Calculated properties

crystal & space group & case & method & remark & result & experimental value \\
\hline
Rb1 Te2 Y1 & P6$_{3}$/mmc, #194 & - & DFT-HSE06 & - & calculated bandgap 2.04 eV & - \\
Mo1 O33 Ta12 & C2, #5 & (2 0 -1) face & DFT-r2SCAN & may be polar & E$_{surf}$ 1.18 J m-2 & - \\
Ag2 Hg1 Se4 Sn1 & Pmn2$_{1}$, #31 & - & r2SCAN+rVV10 & - & volumetric mass density 6.40 g cm⁻³; E$_{compound}$ − E$_{competing}$ phases 14 meV atom⁻¹; E$_{coh}$ per atom 2.93 eV atom⁻¹; D(E$_{F}$) 0.00 per eV per atom & density 6.523 g/cm³ (orthorhombic, calculated from X-ray data) \\
ordered NiIn$_{0.2}$Al$_{0.8}$ & P4/mmm, #123 & - & anisotropic Eliashberg theory in r2SCAN & - & T$_{c}$ (anisotropic Eliashberg, r2SCAN, any SOC correction included) 0.0 K & - \\
AlTe (aluminum monotelluride) & P6$_{3}$/mmc, #194 & - & Boltzmann equation in r2SCAN+rVV10 & relaxed again to a c axis 7% shorter than its try's & relative coherence contribution to the lattice thermal conductivity at room temperature (BTE, r2SCAN) 0.29 %; κ$_{L}$ anisotropy (max/min) at room temperature from the r²SCAN phonon BTE 13.76; lowest principal lattice thermal conductivity at room temperature from the phonon Boltzmann equation with r2SCAN force constants 1.78 W/m·K; r2SCAN BTE mode-averaged phonon linewidth normalized by frequency at room temperature 0.50 %; BTE-calculated mean phonon thermal conductivity κ$_{ph}$ at room temperature using the r²SCAN functional 16.89 W/m·K & - \\
BaZrF6 & Cmme & - & r2SCAN+rVV10 & - & total magnetic moment per atom 0.00 μ_B/atom & - \\
FeCo2B & Pnma & (011) surface & DFT-r2SCAN & - & E$_{surf}$ 2.67 J m-2 & - \\
Co8 Mn1 & I4/mmm, #139 & - & DFT-r2SCAN & - & volumetric mass density 8.73 g cm⁻³; E$_{coh}$ per atom 4.54 eV atom⁻¹; D(E$_{F}$) 0.58 per eV per atom & - \\
Ga11 Nb1 O28 Pr6 & C2, #5 & - & DFT-HSE06 & 4f levels left out & calculated bandgap 5.05 eV & - \\
monoclinic gallium(III) oxide & - & - & r2SCAN0 & - & ε$_{s}$ 10.2 & static permittivity 10 (β, monoclinic) \\
Al2 Ga1 N3 & Cm, #8 & - & DFT-HSE06 & - & mean atomic volume 10.7 Å³ per atom & - \\
Ga6 Li1 Ti1 & P4/mmm, #123 & - & DFT-r2SCAN & - & r2SCAN electron-phonon resistivity at room temperature in the lowest-resistivity direction, including any SOC correction 15.85 uOhm cm & - \\